DFT results

Within PBEsol+DMFT, K2NiBr5 in I4mm is found to have a largest lasting moment of a d shell in the paramagnet of 1.082 μB and a largest instantaneous moment of a d shell of 1.436 μB.

SrLaTeSe in R3m was studied in PBEsol, where its lowest optical phonon at the zone centre (negative if imaginary) equals 104.6 cm⁻¹.

TiFe2Al in P4/mmm was studied in AM05, where its density of states within about 0.4 eV of the Fermi level equals 0.973 states/eV per atom and its largest spin moment on one atom equals 0.443 μB.

Within HSE06, the (110) surface of Ir2PdGa3 in P4/mmm (6.2 Å film) (remark: doubtful: it includes the strain energy of another functional's geometry) is found to have a surface energy of 1.63 J/m2.